First-principles data

According to r2SCAN, PdCaAs (space group I41md) has a reflectance (450 nm) of 40 %, a reflectance (550 nm) of 45 %, a reflectance (633 nm) of 43 % and a reflectance (650 nm) of 44 %.